DFT results

With AM05, we obtain for a neutral Ge vacancy (site 2 of 3) in IrGe2 in C2/m (36-atom cell) (remark: doubtful) an electronic DOS in a window of about ±0.4 eV centered on the Fermi energy of 0.393 states/eV per atom.

With r2SCAN+rVV10, we obtain for a neutral missing C atom (VC) (site 3 of 4) in Hf₅TiC₆ in P4/mmm, no. 123 (periodic cell with 48 atoms) an electronic DOS in a window of about ±0.4 eV centered on the Fermi energy of 0.169 states/eV per atom.

With DFT (PBEsol), we obtain for chromium tetraphosphide in C2/c, no. 15 an electronic DOS in a window of about ±0.4 eV centered on the Fermi energy of 0.264 states/eV per atom.

With vdW-DF-C09, we obtain for Ta4AuSiC2 in P-6m2 an electronic DOS in a window of about ±0.4 eV centered on the Fermi energy of 0.426 states/eV per atom.

With hybrid DFT (HSE06), we obtain for a neutral missing Ge atom (VGe) (site 1 of 3) in Ge₅Te₆ in C2/m, no. 12 (periodic cell with 33 atoms) an electronic DOS in a window of about ±0.4 eV centered on the Fermi energy of 0.473 states/eV per atom.

With DFT (LDA), we obtain for a neutral missing Ti atom (VTi) in Hf₂TiTe₆ in P3̄m1, no. 164 (periodic cell with 36 atoms) (remark: doubtful: the average over energy may be far from the value at the Fermi level itself, and can even change the other way) an electronic DOS in a window of about ±0.4 eV centered on the Fermi energy of 0.363 states/eV per atom.

Calculations on α-titanium(III) oxide with r2SCAN+SOC (remark: doubtful: the average over energy may be far from the value at the Fermi level itself, and can even change the other way) yield an electronic DOS in a window of about ±0.4 eV centered on the Fermi energy of 0.534 states/eV per atom.

With DFT (LDA), we obtain for a neutral Sc vacancy (next to 12 Al, 1 La and 3 Sc) in LaSc3Al8 in P3m1 (36-atom cell) an electronic DOS in a window of about ±0.4 eV centered on the Fermi energy of 0.590 states/eV per atom.

Calculations on a neutral missing Ca atom (VCa) in Ca₂MgZn₃ in P6₃/mmc, no. 194 (periodic cell with 36 atoms) with SOGGA11 yield an electronic DOS in a window of about ±0.4 eV centered on the Fermi energy of 0.543 states/eV per atom.

Calculations on a neutral missing Ti atom (VTi) (site 1 of 3) in NbTi₃O₈ in Cm, no. 8 (periodic cell with 36 atoms) with BEEF-vdW yield an electronic DOS in a window of about ±0.4 eV centered on the Fermi energy of 0.413 states/eV per atom.

With r2SCAN+rVV10, we obtain for RuNiCu in P3m1, no. 156 an electronic DOS in a window of about ±0.4 eV centered on the Fermi energy of 1.122 states/eV per atom.

With DFT (r2SCAN), we obtain for Ba3Ca3Mg2 in C2/m an electronic DOS in a window of about ±0.4 eV centered on the Fermi energy of 1.129 states/eV per atom.